DFT results

Se5S in P2/c by DFT-r2SCAN → bulk modulus 11 GPa
O4 Rh1 Sr2 in I4₁/acd, tetragonal by DFT-r2SCAN → volume 13.7 Å³ per atom